First-principles data

ZrW₂O₆ (P2₁/c, No. 14) was studied in DFT-r2SCAN, where its ΔEf equals -2.6 eV/atom.